First-principles data

When orthorhombic ordered Mg0.4Cd0.4Zn0.2S(100) surface in Imm2, no. 44 (6.0 Å thick film) is calculated with DFT-HSE06, the mean distance to the nearest neighbour is 2.398 Å, the distance between the film's outermost nuclei is 4.348 Å and the shortest distance between two atoms is 2.305 Å.